Simulation summary

trigonal ordered NbS1.5Se0.5 in P-3m1, No. 164 was studied in LDA (remark: doubtful: it includes the strain energy of another functional's geometry), where its relative energy taking the P-6m2 atomic ordering with 15% unlike-species pairs as zero equals -4.003 meV/atom.